With r2SCAN + Boltzmann transport, we obtain for bare, step-free CrB-type YSi(010) surface with Y as the terminating layer (termination with the outermost layer 0.68 Å above the (Si) layer beneath it, primitive surface unit cell) (remark: this method missed its lab check on pure metals) a degree of diffuse electron scattering, 1 - p (0 when purely specular) of 0.067, a resistivity increase due to surface scattering times film thickness, per surface, for thick films, averaged over the direction of current flow of 3.68 μΩ cm nm, a surface-scattering contribution to the resistivity–thickness product per surface, thick-film limit, current along [001] of 1.46 μΩ cm nm, a surface-scattering contribution to the resistivity–thickness product per surface, thick-film limit, current along [100] of 5.92 μΩ cm nm, a diffuse scattering fraction 1 - p before relaxation (0 for specular scattering) of 0.064 and a slope of film resistivity versus inverse thickness per surface, thick-film limit, if surface scattering were fully diffuse of 54.70 μΩ cm nm. Calculations on CsCl-type RuAl(110) with one surface Ru vacancy per cell (surface cell area 101 Å²) with PBEsol + Boltzmann transport (remark: the same calculation in r2SCAN missed its lab check on pure metals) yield a degree of diffuse electron scattering, 1 - p (0 when purely specular) of 0.670, a resistivity increase due to surface scattering times film thickness, per surface, for thick films, averaged over the direction of current flow of 7.28 μΩ cm nm, a surface-scattering contribution to the resistivity–thickness product per surface, thick-film limit, current along [001] of 3.43 μΩ cm nm, a surface-scattering contribution to the resistivity–thickness product per surface, thick-film limit, current along [1-10] of 11.15 μΩ cm nm, a per-defect diffuse scattering cross section of 25.2 Å² and an added resistivity × thickness versus the clean surface, scaled to one defect per nm² of 2.74 μΩ cm nm. With PBEsol + Boltzmann transport, we obtain for fcc Al(111) with 3.6 Cl atoms per nm², deposited at random and annealed (mean of 2 samples, 111 Å² surface cell) (remark: the same calculation in r2SCAN missed its lab check) a degree of diffuse electron scattering, 1 - p (0 when purely specular) of 0.622 and a one surface's contribution to (ρ − ρ0)d in a thick film of 5.56 μΩ cm nm. Calculations on L1_2-ordered Al3Lu(111) with a single H adatom per supercell (surface cell area 120 Å²) with PBEsol + Boltzmann transport (remark: the same calculation in r2SCAN missed its lab check on pure metals) yield a degree of diffuse electron scattering, 1 - p (0 when purely specular) of 0.596, a one surface's contribution to (ρ − ρ0)d in a thick film of 12.63 μΩ cm nm, a per-defect diffuse scattering cross section of -3.2 Å² and an added resistivity × thickness versus the clean surface, scaled to one defect per nm² of -0.68 μΩ cm nm. Calculations on Mo/Si-terminated A15 Mo3Si(100) under a thin melt-quenched Al2O3 layer (layer atom density 52 per nm², sample mean (N = 2), simulation cell area 95 Å²) with PBEsol + Boltzmann transport (remark: the same calculation in r2SCAN missed its lab check on pure metals; a learned potential made the layer) yield a degree of diffuse electron scattering, 1 - p (0 when purely specular) of 0.568, a resistivity increase due to surface scattering times film thickness, per surface, for thick films, averaged over the direction of current flow of 11.27 μΩ cm nm, a product of film thickness and extra resistivity from each surface of a thick film, along the less resistive of two surface axes at right angles of 11.27 μΩ cm nm and an excess resistivity–thickness product per surface of a thick film for transport along the more resistive of two orthogonal surface directions of 11.27 μΩ cm nm. Calculations on hcp Ru(10-11) roughened by 0.5 monolayer of its own atoms on random lattice sites (mean of 2 samples, cut with its top layer 0.34 Å above the next, 105 Å² surface cell) with r2SCAN + Boltzmann transport (remark: this method missed its lab check) yield a degree of diffuse electron scattering, 1 - p (0 when purely specular) of 0.880, a resistivity increase due to surface scattering times film thickness, per surface, for thick films, averaged over the direction of current flow of 7.93 μΩ cm nm, a surface-scattering contribution to the resistivity–thickness product per surface, thick-film limit, current along [1-210] of 7.93 μΩ cm nm and a surface-scattering contribution to the resistivity–thickness product per surface, thick-film limit, current along [10-1-2] of 7.93 μΩ cm nm. Calculations on bare, step-free MnP-type PtSi(001) surface with Si as the terminating layer (termination with the outermost layer 0.66 Å above the (Pt) layer beneath it, primitive surface unit cell) with r2SCAN + Boltzmann transport (remark: this method missed its lab check on pure metals) yield a degree of diffuse electron scattering, 1 - p (0 when purely specular) of 0.077, a resistivity increase due to surface scattering times film thickness, per surface, for thick films, averaged over the direction of current flow of 1.92 μΩ cm nm, a surface-scattering contribution to the resistivity–thickness product per surface, thick-film limit, current along [010] of 3.55 μΩ cm nm, a surface-scattering contribution to the resistivity–thickness product per surface, thick-film limit, current along [100] of 0.29 μΩ cm nm, a diffuse scattering fraction 1 - p before relaxation (0 for specular scattering) of 0.095 and a slope of film resistivity versus inverse thickness per surface, thick-film limit, if surface scattering were fully diffuse of 24.80 μΩ cm nm. Calculations on C54 TiSi2(001) with one adsorbed H atom per cell (157 Å² surface cell, with a the shortest axis and c the longest) with PBEsol + Boltzmann transport (remark: the same calculation in r2SCAN missed its lab check on pure metals; the bare face reconstructs in this cell) yield a degree of diffuse electron scattering, 1 - p (0 when purely specular) of 0.363, a resistivity increase due to surface scattering times film thickness, per surface, for thick films, averaged over the direction of current flow of 5.99 μΩ cm nm, a surface-scattering contribution to the resistivity–thickness product per surface, thick-film limit, current along [100] of 5.19 μΩ cm nm, a surface-scattering contribution to the resistivity–thickness product per surface, thick-film limit, current along [010] of 6.80 μΩ cm nm, a per-defect diffuse scattering cross section of 18.4 Å² and an added resistivity × thickness versus the clean surface, scaled to one defect per nm² of 3.04 μΩ cm nm.